Simulation summary

* monoclinic ZrO2 [P21/c], Sr on Zr's site next to Ta on Zr's site, charge 0, spin 1/2, about C1 symmetry, nucleus: Sr with 7 O at 2.33 to 2.47 Å, part of the defect, 2.38 Å from the atom with the most spin: PBEsol on HSE06 geometries (remark: this charge is never the stable one; the isotropic part lacks core polarization) isotropic ⁸⁷Sr hyperfine coupling a -13.3 MHz, axial ⁸⁷Sr hyperfine coupling b (A∥ = a + 2b) -5.47 MHz